First-principles data

| crystal | system | method | remark | result |
|---|---|---|---|---|
| one zinc atom on free-standing monolayer 1H-MoS₂ with oxygen in place of one sulfur of the upper face | - | r2SCAN+rVV10 | not checked against measurements | E_a for penetration of the sheet from above, from the landing site 5.20 eV; bottom-to-top penetration barrier (E_b) from the as-landed adsorbed state 4.99 eV |
| wurtzite AlN with 16.7% Ca and 16.7% Hf on the cation sublattice | zero pressure, one Al₃₂Ca₈Hf₈N₄₈ SQS | HSE06 | this method missed its lab check | computed VBM–CBM gap (counting any defect levels) 2.97 eV |
| gaseous boron trifluoride (BF3) | B atom (bonded to 3 F), gas phase, single molecule | r2SCAN+rVV10 | - | d_B-F 1.31 Å |
| CH₃CH(CH₂)CH₃* → CH₃CH(CH₂)CH₂* + H* on Al/Ir-terminated IrAl(110) | - | optB88-vdW//rev-vdW-DF2 | not checked against measurements | surface reaction energy ΔE, each adsorbate in its own cell -0.18 eV |